Calculated properties

Si dangling bond (backed by one Ge, one O and one Si) with Sb in place of the Si near the interface of SiO2 on Si0.5Ge0.5(001) strained to Si, d_int = 0.7 Å (in Si0.5Ge0.5, from interface #2) / HSE (remark: one site in one model; this method missed its lab check) / Fermi contact coupling of 121Sb at the atom carrying the most spin, charge state -1: -2.1 MHz